Zr diffusion along the Σ13 (320)[001] symmetric tilt grain boundary in fcc Cu was studied in GGA-PBEsol (remark: the same calculation in r2SCAN missed its lab check), where its energy of the substitutional Zr above the most stable state of Zr there equals 0.00 eV, its energy of the pair of substitutional Zr and a vacancy on Cu sites above the most stable state of Zr there equals 0.04 eV and its energy of the Zr interstitial or interstitialcy above the most stable state of Zr there equals 0.07 eV.
Zr diffusion along the coincidence interface of Ir(111) with O-terminated α-quartz SiO2(0001) (matched at 13:4 surface cells, rotated by 13.9°, SiO2 strained by -0.4% and -0.4%) was studied in GGA-PBEsol (remark: the same calculation in r2SCAN missed its lab check; an idealized interface), where its energy of the substitutional Zr above the most stable state of Zr there equals 0.00 eV and its energy of the pair of substitutional Zr and a vacancy on Ir sites above the most stable state of Zr there equals 0.14 eV.
Zr atom migration along the coincidence-matched Rh(111)/TiN(111) heterointerface with Ti-terminated TiN (near-coincidence 16:13 cell, rotated through 13.9°, TiN layer under -0.4% and -0.4% in-plane strain) was studied in GGA-PBEsol (remark: the same calculation in r2SCAN missed its lab check; an idealized interface), where its energy of the substitutional Zr above the most stable state of Zr there equals 0.00 eV.
lattice diffusion of Zr in fcc Al was studied in RPBE (remark: the same calculation in r2SCAN missed its lab check), where its energy of the substitutional Zr above the most stable state of Zr there equals 0.00 eV and its energy of the pair of substitutional Zr and a vacancy on Al sites above the most stable state of Zr there equals 0.54 eV.